First-principles data

diamond (carbon), point defect Cl_i, defect charge -1, concentration 1e20 cm⁻³, carrier-phonon scattering not included by PBEsol (partly with r2SCAN force constants) + T-matrix and Boltzmann transport (remark: the same calculation in r2SCAN missed its lab check on dopants that give free carriers; from a small supercell, whose images affect the defect strongly) => LTC at room temperature with the defect modelled as massless and altering only the interatomic force constants 877 W/m·K
c-boron nitride, point defect Mo_B, q = +1, 2 unpaired spins, without phonon-carrier scattering by HSE06 (partly with r2SCAN force constants) + T-matrix and Boltzmann transport (remark: the same calculation in r2SCAN missed its lab check on dopants that give free carriers; the defect's scattering is probably a little low; leaves out scattering by the defect's spin or reorientation; from a small supercell, whose images affect the defect strongly) => κL at room temperature with 1 × 10¹⁷ defects/cm³ 899 W/m·K, phonon thermal conductivity at room temperature and a defect density of 1 × 10¹⁸ cm⁻³ 865 W/m·K, lattice thermal conductivity at room temperature for a defect concentration of 1 × 10¹⁹ cm⁻³ 713 W/m·K, kph (300 K, defect conc. 1e20 cm⁻³) 335 W/m·K, lattice thermal conductivity (LTC) with 1 × 10^21 defects/cm^3 at room temperature 82.6 W/m·K
4H-silicon carbide, point defect Co_Si, 4H phase, 1×10²⁰ defects/cm³ on Si h sites, -2 charge state, spin moment 3 μB each, excluding scattering by free carriers by PBEsol (partly with r2SCAN force constants) + T-matrix and Boltzmann transport (remark: the same calculation in r2SCAN missed its lab check on dopants that give free carriers; the defect's scattering is probably a little low; leaves out scattering by the defect's spin or reorientation; from a small supercell, whose images affect the defect strongly) => κ_lat perpendicular to c at room temperature 206 W/m·K, lattice thermal conductivity along the c axis at room temperature 185 W/m·K
corundum-type gallium(III) oxide, point defect P_O, defect charge -1, conc. 1E20 cm-3, w/o free-carrier scattering, directional avg. by HSE06 (partly with r2SCAN force constants) + T-matrix and Boltzmann transport (remark: the same calculation in r2SCAN missed its lab check on dopants that give free carriers) => lattice thermal conductivity at room temperature with defect scattering from the mass difference only 14.7 W/m·K
indium gallium zinc oxide (R3m), point defect Al_Ga, direction-averaged, ordered cell, neutral charge state, n_def = 1×10^20 cm^-3 by HSE06 (partly with r2SCAN force constants) + T-matrix and Boltzmann transport (remark: the same calculation in r2SCAN missed its lab check; the real, disordered material conducts heat much less well) => LTC at room temperature with a 20 nm boundary MFP 5.64 W/m·K, LTC at room temperature with a 100 nm boundary MFP 10.3 W/m·K, LTC at room temperature with a 1000 nm boundary MFP 17.6 W/m·K
α-Al2O3 (R-3c), interstitial Cu, charge +1, no free-carrier scattering, 1e20 defects/cm³, averaged over directions by r2SCAN + T-matrix and Boltzmann transport (remark: this method missed its lab check on dopants that give free carriers; the defect's scattering is probably a little low; rough, as an atom is too loosely held to be harmonic) => LTC at room temperature with a 20 nm boundary MFP 11.0 W/m·K, LTC at room temperature with a 100 nm boundary MFP 17.5 W/m·K, LTC at room temperature with a 1000 nm boundary MFP 25.3 W/m·K
wurtzite aluminum nitride, point defect Be_Al, defect charge -1, concentration 1e20 cm⁻³, carrier-phonon scattering not included by HSE06 (partly with r2SCAN force constants) + T-matrix and Boltzmann transport (remark: the same calculation in r2SCAN missed its lab check on dopants that give free carriers; the defect's scattering is probably a little low) => κ_lat perpendicular to c at room temperature 267 W/m·K, lattice thermal conductivity along the c axis at room temperature 244 W/m·K
c-indium(III) oxide, point defect Fe_i, q = +3, 5 unpaired spins, without phonon-carrier scattering by r2SCAN + T-matrix and Boltzmann transport (remark: this method missed its lab check on dopants that give free carriers; the defect's scattering is probably a little low; leaves out scattering by the defect's spin or reorientation) => κL at room temperature with 1 × 10¹⁷ defects/cm³ 13.4 W/m·K, phonon thermal conductivity at room temperature and a defect density of 1 × 10¹⁸ cm⁻³ 13.1 W/m·K, lattice thermal conductivity at room temperature for a defect concentration of 1 × 10¹⁹ cm⁻³ 11.3 W/m·K, kph (300 K, defect conc. 1e20 cm⁻³) 6.67 W/m·K
wurtzite gallium nitride (P63mc), point defect Mg_Ga, defect charge -1, concentration 1e20 cm⁻³, carrier-phonon scattering not included by HSE06 (partly with r2SCAN force constants) + T-matrix and Boltzmann transport (remark: the same calculation in r2SCAN missed its lab check on dopants that give free carriers; the defect's scattering is probably a little low) => κ_lat perpendicular to c at room temperature 171 W/m·K, lattice thermal conductivity along the c axis at room temperature 164 W/m·K
zincblende boron phosphide, point defect As_P, electrically neutral by HSE06 (partly with r2SCAN force constants) + T-matrix and Boltzmann transport (remark: the same calculation in r2SCAN missed its lab check) => κL at room temperature with 1 × 10¹⁷ defects/cm³ 533 W/m·K, phonon thermal conductivity at room temperature and a defect density of 1 × 10¹⁸ cm⁻³ 511 W/m·K, lattice thermal conductivity at room temperature for a defect concentration of 1 × 10¹⁹ cm⁻³ 406 W/m·K, kph (300 K, defect conc. 1e20 cm⁻³) 220 W/m·K, lattice thermal conductivity (LTC) with 1 × 10^21 defects/cm^3 at room temperature 83.0 W/m·K
zincblende aluminum arsenide (F-43m), arsenic monovacancy (V_As), defect charge +1, concentration 1e20 cm⁻³, carrier-phonon scattering not included by r2SCAN + T-matrix and Boltzmann transport (remark: this method missed its lab check on dopants that give free carriers; the defect's scattering is probably a little low; a lower structure may have been missed; this charge state may not be the stable one; rough, as an atom is too loosely held to be harmonic) => LTC at room temperature with a 20 nm boundary MFP 6.28 W/m·K, LTC at room temperature with a 100 nm boundary MFP 10.8 W/m·K, LTC at room temperature with a 1000 nm boundary MFP 14.7 W/m·K
wurtzite zinc oxide (P63mc), point defect Ni_Zn, charge state +1, 3 unpaired electrons, free-carrier scattering neglected, defect concentration 1 × 10²⁰ cm⁻³, directionally averaged by HSE06 (partly with r2SCAN force constants) + T-matrix and Boltzmann transport (remark: the same calculation in r2SCAN missed its lab check on dopants that give free carriers; the defect's scattering is probably a little low; leaves out scattering by the defect's spin or reorientation) => LTC at room temperature with the defect modelled solely by changes in interatomic force constants 50.1 W/m·K
beta-silicon nitride (P63/m), point defect Pt_Si, off-centre Pt configuration, q = -4, n_def = 1 × 10^20 cm^-3, phonon–electron scattering omitted, directional avg. by r2SCAN + T-matrix and Boltzmann transport (remark: this method missed its lab check on dopants that give free carriers; the defect's scattering is probably a little low; this method makes the pure crystal's conductivity far too high) => LTC at room temperature with a 20 nm boundary MFP 13.8 W/m·K, LTC at room temperature with a 100 nm boundary MFP 21.5 W/m·K, LTC at room temperature with a 1000 nm boundary MFP 28.5 W/m·K
silicon-I, point defect Au_Si, q = +1, without phonon-carrier scattering by PBEsol (partly with r2SCAN force constants) + T-matrix and Boltzmann transport (remark: the same calculation in r2SCAN missed its lab check on dopants that give free carriers; rough, as its electronic state depends on the k-points; the force constants are rough; sensitive to a small gap between the defect's levels) => κL at room temperature with 1 × 10¹⁷ defects/cm³ 126 W/m·K, phonon thermal conductivity at room temperature and a defect density of 1 × 10¹⁸ cm⁻³ 107 W/m·K, lattice thermal conductivity at room temperature for a defect concentration of 1 × 10¹⁹ cm⁻³ 67.8 W/m·K, kph (300 K, defect conc. 1e20 cm⁻³) 26.2 W/m·K, lattice thermal conductivity (LTC) with 1 × 10^21 defects/cm^3 at room temperature 5.73 W/m·K
ZB indium phosphide, point defect Ag_In, defect charge -2, concentration 1e20 cm⁻³, carrier-phonon scattering not included by r2SCAN + T-matrix and Boltzmann transport (remark: this method missed its lab check on dopants that give free carriers; the change in the bonds probably reaches beyond the atoms calculated) => lattice thermal conductivity at room temperature with defect scattering from the mass difference only 63.2 W/m·K
zinc-blende GeSi (F-43m), interstitial Li, ordered model, charge +1, no free-carrier scattering by r2SCAN + T-matrix and Boltzmann transport (remark: this method missed its lab check on dopants that give free carriers; the real, disordered material conducts heat much less well) => κL at room temperature with 1 × 10¹⁷ defects/cm³ 128 W/m·K, phonon thermal conductivity at room temperature and a defect density of 1 × 10¹⁸ cm⁻³ 127 W/m·K, lattice thermal conductivity at room temperature for a defect concentration of 1 × 10¹⁹ cm⁻³ 125 W/m·K, kph (300 K, defect conc. 1e20 cm⁻³) 107 W/m·K, lattice thermal conductivity (LTC) with 1 × 10^21 defects/cm^3 at room temperature 64.7 W/m·K